Calculations on the (110) facet of Fe-Pt-Ga compound FePtGa$_2$ (space group P4/mmm) (t$_{film}$ = 6.3 Å) with DFT (PBEsol) (remark: doubtful) yield a mean distance to the nearest neighbour of 2.510 Å, a distance between the film's outermost nuclei of 4.496 Å and a shortest distance between two atoms of 2.410 Å. Calculations on the (100) facet of SnSi$_2$CGe$_2$ (space group Imm2) (t$_{film}$ = 7.7 Å) with DFT (PBE) yield a mean distance to the nearest neighbour of 2.098 Å, a distance between the film's outermost nuclei of 6.569 Å and a shortest distance between two atoms of 1.786 Å. Calculations on a (100) film of TiSi (about 10 Å thick, with C for the outermost Si) with DFT (PBEsol) yield a mean distance to the nearest neighbour of 2.228 Å, a height between the outermost atoms of 7.780 Å and a distance from a replaced site to the nearest atom of the rest of the film of 2.053 Å. Calculations on the (001) facet of ordered Hf$_{0.5}$Zr$_{0.5}$O$_2$ (space group P2$_1$) (t$_{film}$ = 10.6 Å) with DFT (PBE) yield a mean distance to the nearest neighbour of 2.047 Å, a distance between the film's outermost nuclei of 9.809 Å and a shortest distance between two atoms of 1.921 Å.